crystal; space group; case; method; result
As1 Ga2 P1; P-4m2; superlattice, 2/2 stacking; DFT (PBE); "density 4.580 g/cm³; mean nearest-neighbour distance 2.428 Å; cell parameter a 3.978 Å; cell length c 11.24 Å; average distance between P and its 4 nearest neighbours 2.405 Å; average distance between As and its 4 nearest neighbours 2.467 Å"
C1 Hf1 Mo2 N3 Ti1; P3m1; superlattice, 2/2 stacking; MACE-MPA-0 (machine-learned potential); heat of formation -0.69 eV atom⁻¹
Ba1 O6 Sn1 Sr1 Zr1; Pmm2; superlattice, 2/2 stacking; DFT (PBE); "density 6.043 g/cm³; mean nearest-neighbour distance 2.240 Å; cell parameter a 4.187 Å; unit-cell edge length b 5.902 Å; cell length c 11.81 Å; average distance between Zr and its 6 nearest neighbours 2.096 Å"
Ga1 In1 Te2; -; two-dimensional crystal; HSE06@PBE; theoretical energy gap 2.03 eV